Crystal; Space group; System; Method; Result
orthorhombic WTeO3Se3; Cmm2; 3 GPa; LDA; density of states within about 0.2 eV of the Fermi level 0.677 states/eV per atom
tetragonal Cd3SnS2Te2; P4/mmm; -; r²SCAN; "lattice constant a 4.135 Å; lattice constant c 11.92 Å; density 6.316 g/cm³; mean distance to the nearest neighbour 2.855 Å; shortest distance from Cd to its first shell of neighbours 2.776 Å; longest distance from Cd to its first shell of neighbours 3.183 Å"
tetragonal Sr2ZrSnO6; P4/mmm; -; GW (G₀W₀@PBE); calculated band gap 3.9 eV
cubic Li2AuSn; F-43m; 4.5 GPa; PBEsol; "density of states within about 0.2 eV of the Fermi level 0.236 states/eV per atom; mean Fermi velocity 10.97 10⁵ m/s; Drude plasma energy (mean over directions) 6.980 eV; resistivity times mean free path, ρλ (mean over directions) 11.44 10⁻¹⁶ Ω m²"